Calculated properties

Ag2 Ge1 Mg1 Se4 in I-4
functional: GW (G0W0@r2SCAN)
calculated lowest direct bandgap: 1.89 eV
calculated band gap with SOC: 1.85 eV
calculated minimum direct band gap with spin-orbit coupling: 1.85 eV

F4 Mn1 Sr1 in Cmc21
functional: r2SCAN + spin-orbit coupling
magnetocrystalline anisotropy constant: 0.0048 MJ/m³
MCA energy: 0.0026 meV per magnetic atom

Co1 Pt1 Ti3 in P21/m
functional: r2SCAN
Pt-site V_zz: -8.96 ×10²¹ V/m²
η_Q(Pt): 0.99

Ba3 Ir2 Mg1 O9 in P-3m1
functional: r2SCAN
magnitude of the Ir quadrupole coupling constant: 46.1 MHz
highest Ir NQR frequency: 23.1 MHz

Au2 Si4 Y3 in C2/m
functional: r2SCAN
Au-site V_zz: 22.2 ×10²¹ V/m²
η_Q(Au): 0.19
magnitude of the Au quadrupole coupling constant: 294 MHz
highest Au NQR frequency: 148 MHz

Ag2 O9 Ti4 in C2/m, Ti-site vacancy (V_Ti), 4i site at (0.3, 0, 0.61)
functional: r2SCAN with HSE06 band edges
number of unpaired electrons per defect of charge 0: 2

K2 Np2 O7 Tl1 in Cc
functional: r2SCAN
magnetic moment: 0.0 μB per atom

2H-moly disulfide
functional: HSE06 + spin-orbit coupling
undoped Seebeck coefficient at 900 K: -49 μV/K

Sc1 Y2 Zn1 in P4mm
functional: r2SCAN
average Y Bader charge: 0.57 e
average Sc Bader charge: 0.70 e
average Zn Bader charge: -1.73 e

amorphous Ti0.9Y0.1O1.95 on GaN
functional: r2SCAN with hybrid band edges
remark: a learned potential made the glass; this method missed its lab check
hole barrier height: 0.999 eV

Ge4 Ir1 Pt1 in I41/amd
functional: r2SCAN
Ir-site V_zz: -0.81 ×10²¹ V/m²
η_Q(Ir): 0.00
magnitude of the Ir quadrupole coupling constant: 16.0 MHz
highest Ir NQR frequency: 8.00 MHz
Pt-site V_zz: 0.67 ×10²¹ V/m²
η_Q(Pt): 0.00

Ag1 Ga1 Se1 Te1 in Cc
functional: r2SCAN+rVV10 and r2SCAN
hole polaron effective mass: 0.28 mₑ